First-principles data

Sc6PdAs2Se3 [C2/m] by r²SCAN => absorption of a small sphere in water (400 to 700 nm) 15 μm²/μm³, absorption of a small sphere in water (700 to 1350 nm) 13 μm²/μm³
WFe2 Laves phase by r²SCAN => states at the Fermi level per eV per atom of its element (W 5d) 0.69, states at the Fermi level per eV per atom of its element (Fe 3d) 0.57
AuZn2 [Cmcm, orthorhombic] by r²SCAN => width of hyperbolic range 0.00 eV, mean interband ε2 from 800 to 2500 nm 31
Cs2NpV3F12 [R-3m, rhombohedral] by r2SCAN+U => magnetic moment 0.67 μB per atom
ZnGa2Al4 [P2_1/m, monoclinic] by r²SCAN => interband ε2 (0.5 eV) 274, interband ε2 (0.75 eV) 139, interband ε2 (1 eV) 84, interband ε2 (1.25 eV) 55, interband ε2 (1.5 eV) 35, interband ε2 (2 eV) 17
Sr2PdZn3 [Fmmm, orthorhombic] by r²SCAN => formation energy -0.39 eV per atom
Sc4Bi2O [I4/mmm] by r²SCAN => colour CIELAB (L*) 64, colour CIELAB (a*) -1, colour CIELAB (b*) -6, colour CIELAB (C*) 6
C11H11NOS2 [P-1, triclinic] by r2SCAN+rVV10 => field gradient Vzz (O) 17.3 ×10²¹ V/m², field gradient's asymmetry (O) 0.71, quadrupole coupling size (O) 10.7 MHz, highest NQR line (O) 2.98 MHz, field gradient Vzz (N) -4.63 ×10²¹ V/m², field gradient's asymmetry (N) 0.54